The etch step (*O)3SiF + Cl(g) → (*O)2SiClF + *O• (Cl• breaking the Si-O back bond, from the Si side) on a-SiO2 with 4.1 F/nm² (initial bond lengths at one Si site: Si–F 1.56 Å, Si–O 1.61, 1.62, 1.63 Å, cell area 1.45 nm²) was studied in transition-state theory on rev-vdW-DF2//r2SCAN+rVV10 (remark: r2SCAN+rVV10 missed its lab check on barriers; one patch of a glass that a learned potential made; one site of one small amorphous model; semilocal DFT tends to lower or remove radicals' barriers; the surface is metastable, as it has a lower form), where its lg(k/s⁻¹) at 25 °C, reactant already adsorbed equals -4.7, its lg(k/s⁻¹) at 250 °C, reactant already adsorbed equals 2.6 and its lg(k/s⁻¹) at 600 °C, reactant already adsorbed equals 6.4.